BaSr<sub>3</sub>Bi<sub>2</sub>O (Immm)
functional: MACE-MPA-0 (machine-learned potential)
ΔH<sub>f</sub>: -1.45 eV/atom